First-principles data

Formula & Space group & Functional & Theoretical density [g/cc] & E_hull (compound itself excluded from the hull) [meV atom⁻¹] & Crystal binding energy relative to isolated atoms [eV per atom] & N(EF) [per eV per atom] \\
\hline
GaCr3N & #115 & r²SCAN & 6.35 & 41 & 3.97 & 0.48 \\